First-principles data

Q: What does PBEsol give for the (10-10) surface plane of PbS<sub>2</sub>Sn (space group P-3m1, No. 164) (film thickness 8.3 Å) (remark: doubtful: the cells may differ in a second way, such as a distortion that only some of them made, so their differences needn't come from the stated change)?
A: The theoretical energy gap is 0.34 eV.
As measured, bulk PbS2Sn (Pnma) has an optical gap of 1.05 eV.

Q: What does r2SCAN+rVV10 give for Cd substituting for Ga in VFe6Ga (space group P4/mmm) (1 in 4) (remark: doubtful)?
A: The substitution energy E<sub>sub</sub> is 1.69 eV.

Task: estimate the PBEsol+DMFT result for NaFeSO4F (space group P-1).
Answer: largest local d moment surviving at long times in the paramagnet 3.882 μ_B and max. instantaneous d moment 3.897 μ_B

Task: estimate the rVV10 result for a neutral vacancy on the Se sublattice (VSe) (site 5 of 6) in Ga<sub>2</sub>In<sub>2</sub>SSe<sub>3</sub> (space group P3m1, No. 156) (48-atom supercell, elemental reference states).
Answer: E<sub>form</sub> 2.74 eV

Q: What does r2SCAN+SOC give for a neutral Cu-on-Ag antisite in NiAgCu5 (space group I4mm) (35-atom cell, from the pure elements) (remark: doubtful: it includes the strain energy of another functional's geometry)?
A: The E<sub>form</sub> is -0.23 eV.

Q: What does HSE06 give for the (010) surface of MnIr5 (space group Cmmm) (22.7 Å film)?
A: The net spin moment is 0.39 μB per atom.

Q: What does HSE06 give for the (11-20) surface plane of AuIn<sub>2</sub>NiPd (space group P3m1, No. 156) (film thickness 8.8 Å)?
A: The theoretical energy gap is 0.00 eV.

Q: What does PBEsol give for the (110) surface plane of CuNiV<sub>2</sub> (space group P4/mmm, No. 123) (film thickness 7.0 Å)?
A: The near-Fermi-level density of states (DOS, window half-width ≈ 0.2 eV) is 1.238 states/eV per atom.